Computed values

| crystal | space group | system | theory | remark | result | experiment |
|---|---|---|---|---|---|---|
| Pb3CdS2Te2 | C2/m | - | PET-OMAD-S (machine-learned potential) | - | volume 27.8 Å³/atom | - |
| Al5P4As | R3m | - | GGA-PBE | without LO-TO splitting | highest zone-center phonon 459 cm-1 | - |
| 2H-SiC | - | P incorporated on the Si sublattice (PSi), 1 in 18 | WC | doubtful: it includes the strain energy of another functional's geometry | substitution energy 2.24 eV | - |
| Au5Ag(110) surface | C2/m | 8.2 Å film | r²SCAN | - | density of states within about 0.2 eV of the Fermi level 0.287 states/eV per atom | - |
| Bi2O2Se | I4/mmm | neutral Bi vacancy, 25-atom cell | GGA-PBE | doubtful: the moment doesn't fit the electron count, so bands are partly filled on this k-mesh | net spin moment of the cell 1.439 μB; largest spin moment on one atom 0.206 μB | - |
| C15 ScAl2 | Fd-3m | Ti incorporated on the Sc sublattice (TiSc), 1 in 8 | LDA | doubtful: it includes the strain energy of another functional's geometry | substitution energy 0.64 eV | - |
| Li4CdP2(11-20) surface | R-3m | 6.6 Å film | HSE06@PBE | - | electron affinity 3.16 eV | - |
| Al2NP | R3m | - | LDA | - | calculated band gap 0.00 eV | - |
| GeSi4 | C2/m | neutral Ge self-interstitial (Ge_i), 30-atom cell | LDA | doubtful | calculated widest gap near the Fermi level 0.304 eV | Si0.8Ge0.2 (alloy, amorphous): optical gap = 1.62 eV (film, hydrogenated (a-Si1-xGex:H), glow discharge) |
| Hf2S3Se | Cm | - | PBE0@PBE | - | calculated band gap 2.38 eV | - |
| Fe3Si | Fm-3m | Ge incorporated on the Si sublattice (GeSi), 1 in 8 | LDA | - | lattice constant a 5.482 Å; mean distance from the doped site to its 8 nearest neighbours 2.403 Å; change in volume per atom 0.673 % | - |
| pyrite-type NiS2 | Pa-3 | Se substituting for S, 1 in 16 | GGA-PBEsol | - | density of states within about 0.4 eV of the Fermi level 0.705 states/eV per atom | - |